Simulation summary

## Sr₂ZnGeN (P2₁/m, No. 11), (010) slab, slab thickness = 5.6 Å
DFT-r2SCAN results
mean NN distance: 2.201 Å
separation of the film's two opposite outermost atomic planes: 3.750 Å
minimum interatomic distance: 1.818 Å

## CuAuInAlTe₄ (I4̄, No. 82)
PET-OMat-S (machine-learned potential) results
ΔH_f: -0.3 eV atom⁻¹

## Sr₃Al₂Ge₂ (Immm, No. 71), (010) slab, slab thickness = 7.2 Å
r2SCAN+rVV10 results
work function: 3.4 eV

## Ba₄Zn₂AsP₃ (P1, No. 1)
DFT-r2SCAN results
remark: doubtful: it includes the strain energy of another functional's geometry
ΔH_f: -1.1 eV atom⁻¹

## Cs3RbBr4 (I4/mmm), neutral Br interstitial, 32-atom cell
r2SCAN+rVV10 results
calculated widest band gap in the vicinity of the Fermi level: 2.918 eV
calculated electronic gap between occupied and empty levels: 0.638 eV

## GeS (germanium monosulfide), two-dimensional structure
rMS-RPBEl results
calculated widest band gap in the vicinity of the Fermi level: 2.756 eV
calculated electronic gap between occupied and empty levels: 2.756 eV

## CoAgAl (I4mm)
DFT-PBEsol results
DOS within ~0.2 eV of E_F: 0.495 states/eV per atom
mean Fermi velocity ⟨v_F⟩: 4.219 10⁵ m/s
Hill shear modulus: 64.39 GPa
Young's modulus E in the Hill approximation: 168.8 GPa
C11: 224.1 GPa
C12: 107.5 GPa

## γ-lithium iron(III) oxide, (001) slab, slab thickness = 6.1 Å
rigid-ion Morse (force field) results
specific surface energy: 2.2 J m-2

## RbLiZnO₂ (C2/m, No. 12)
DFT-r2SCAN results
cell volume per atom: 14 Å³ per atom

## TaIr₅ (Cmmm, No. 65), (010) slab, slab thickness = 5.8 Å
WC results
DOS within ~0.2 eV of E_F: 0.949 states/eV per atom

## HfMnPd₆ (P6₃/mmc, No. 194), cobalt-for-manganese substitution, 1 out of 4
DFT-r2SCAN results
DOS within ~0.4 eV of E_F: 0.674 states/eV per atom
spin polarization near E_F: -5.51 %
total spin magnetic moment of the cell: 15.22 μB
largest local magnetic moment (spin contribution): 4.301 μB

## RbKBrI (P4/mmm, No. 123), (110) slab, slab thickness = 3.5 Å
HSE06+D3(BJ) results
electron affinity (EA): 1.4 eV